(001)-oriented Li4NF surface (I4_1/a), 7.4 Å thick layer
functional: GGA-PBEsol
E_surf: 0.78 J/m²